Computed values

With PBEsol, we obtain for CoNi2Al2 [R-3m] a volume of 12 Å³/atom.